Compound	Symmetry	Functional	Highest thickness-shear piezoelectric coupling K² [%]	Highest transverse thin-film piezoelectric coefficient e<sub>31</sub>,f [C/m²]	Maximum energy harvesting figure of merit [GPa]
monoclinic Zn<sub>4</sub>MnTe<sub>5</sub>	No. 8	r2SCAN+rVV10 and PBEsol+U	0.1	0.06	0.04
hexagonal Mg<sub>2</sub>Co<sub>3</sub>O<sub>8</sub>	No. 186	r2SCAN+U and HSE06	0.8	0.29	1.4
orthorhombic CoMoTeO<sub>6</sub>	No. 18	r2SCAN+U+rVV10 and HSE06	0.2	0.14	0.1
HgZn2Se3	Cc	r2SCAN+rVV10 and r2SCAN	1.3	0.23	0.48
monoclinic KLaSiS<sub>4</sub>	No. 4	r2SCAN+rVV10 and r2SCAN	6.6	0.41	2.0
CuAu-ordered Ga2AsP	P-4m2	DFT-r2SCAN	0.5	0.20	0.4
tetragonal AgSiBO<sub>4</sub>	No. 82	DFT-r2SCAN	0.7	0.31	1.6
monoclinic Co<sub>2</sub>VO<sub>3</sub>(PO<sub>4</sub>)	No. 8	r2SCAN+U and HSE06	19.2	1.72	17.9
Cd4TeSe3	P-43m	r2SCAN+rVV10 and r2SCAN	1.7	0.20	0.4
rhombohedral magnesium orthotellurate	No. 146	DFT-r2SCAN	1.4	0.35	1.6
hexagonal cobaltous oxide	-	r2SCAN+U and HSE06	6.8	0.76	7.7
In7AlAs8	F-43m	r2SCAN+rVV10 and r2SCAN	0.1	0.07	0
tetragonal GaSnMoO<sub>6</sub>	No. 102	r2SCAN+U and HSE06	0.2	0.24	0.25
defect chalcopyrite ZnGa2Te4	I-4	r2SCAN+rVV10 and r2SCAN	0.1	0.07	0
tetragonal LiPN<sub>2</sub>	No. 122	DFT-r2SCAN	3.1	0.97	10.3
AgInS2	Pna21	DFT-r2SCAN	5.2	0.45	2.4
triclinic SnV<sub>3</sub>O<sub>8</sub>	No. 1	PBEsol+U	3.1	1.18	6.0
rhombohedral ordered Mg<sub>0.8</sub>Zn<sub>0.2</sub>Se	No. 160	r2SCAN+rVV10 and r2SCAN	2.3	0.23	0.8
half-Heusler TbNiSb	F-43m	DFT-r2SCAN	1.5	0.46	1.2
tetragonal dimagnesium silicate	No. 122	DFT-r2SCAN	16.1	1.24	19.0
bromellite (beryllium monoxide)	-	DFT-r2SCAN	0.2	0.21	0.7
trigonal Li<sub>2</sub>EuSiO<sub>4</sub>	No. 152	PBEsol+U	0.7	0.23	0.68
monoclinic ordered FeSe<sub>1.5</sub>S<sub>0.5</sub>	No. 6	DFT-r2SCAN	0.0	0.17	0.13
tetragonal ordered Hg<sub>0.4</sub>Cd<sub>0.4</sub>Zn<sub>0.2</sub>Te	No. 119	r2SCAN+rVV10 and r2SCAN	0.2	0.07	0